- cubic ZnSe in #216, in shear on (111) along [1-10], other stresses relaxed: PBEsol (remark: not checked against measurements) engineering shear strain at peak shear stress 38.5 %